Computed values

r²SCAN gives Co2NiGe2(11-20) surface (space group P-6m2, #187) (t_film = 3.9 Å) (remark: not the ground state) a density of states within about 0.2 eV of the Fermi energy of 0.481 states/eV per atom and a largest local spin magnetic moment μ_spin of 1.690 μB.